Computed values

According to DFT (PBEsol), the (001) surface of InSnSe3 (space group P-1) (21.6 Å film) has a vacuum work function of 5.20 eV.